We ran r2SCAN+rVV10 with HSE06 band edges on Nb₃Si₂ (111) on a Ba₂MgWO₆ (111) substrate (remark: this method failed a lab check: a barrier's change between two metals on one substrate) and found that its electron barrier is 0.593 eV and its hole barrier is 3.70 eV. We ran r2SCAN+rVV10 with HSE06 band edges on 1L-WSSe (Se side down)/NiSi₂ (111) (remark: this method failed a lab check: a barrier's change between two contacts, against spectra) and found that its electron barrier is 1.07 eV and its hole barrier is 0.864 eV. We ran r2SCAN+rVV10 with HSE06 band edges on Cu₂GeTe₃ (010) on a MgO (100) substrate (remark: this method failed a lab check: a barrier's change between two metals on one substrate) and found that its electron barrier is 4.62 eV and its hole barrier is 2.08 eV. When NbIr₃ (110) on a MgSe₂ (110) substrate, coincidence cell 2 is calculated with r2SCAN+rVV10 with HSE06 band edges (remark: this method failed a lab check: a barrier's change between two metals on one substrate), the electron barrier is 1.41 eV and the hole barrier is 1.26 eV. We ran r2SCAN with HSE06 band edges on Yb₃Ge₅ on ZnTe (001) (remark: this method failed a lab check: a barrier's change between two contacts on one III–V crystal; this method failed a lab check: a barrier's change between two nitrides or other such compounds on Si or Ge) and found that its electron barrier is 0.905 eV and its hole barrier is 1.05 eV. When tetragonal MoO₂ (101) on a Zn₂PN₃ (100) substrate, coincidence cell 2 is calculated with r2SCAN+rVV10 with HSE06 band edges (remark: this method failed a lab check: a barrier's change between two metals on one substrate), the electron barrier is 1.79 eV and the hole barrier is 2.42 eV. We ran r2SCAN+rVV10 with HSE06 band edges on the Cu₂O (111) (cuprite type)/Ag (001) interface and found that its electron barrier is 0.891 eV. We ran r2SCAN+rVV10 with HSE06 band edges on Ni₃Sn₄ (201̄) on a BaSi₂O₅ (100) substrate (remark: this method failed a lab check: a barrier's change between two metals on one substrate) and found that its electron barrier is 2.86 eV and its hole barrier is 3.82 eV. When Au (100) on a TlF₃ (010) substrate is calculated with r2SCAN+rVV10 with HSE06 band edges (remark: this method failed a lab check: a barrier's change between two metals on one substrate), the electron barrier is -0.578 eV and the hole barrier is 3.82 eV. We ran r2SCAN+rVV10 with HSE06 band edges on Mg (101̄1) on a MgF₂ (100) substrate, coincidence cell 2 (remark: this method failed a lab check: a barrier's change between two metals on one substrate) and found that its electron barrier is 1.84 eV and its hole barrier is 7.79 eV. We ran r2SCAN+rVV10 with HSE06 band edges on monolayer PtS2 on Pb(111) (remark: this method failed a lab check: a barrier's change between two contacts, against spectra) and found that its electron barrier is 0.790 eV and its hole barrier is 1.86 eV. When Fm-3m Ir(100) on I41/amd HfSiO4(101) is calculated with r2SCAN+rVV10 with HSE06 band edges (remark: this method failed a lab check: a barrier's change between two metals on one substrate), the electron barrier is 4.02 eV and the hole barrier is 3.27 eV.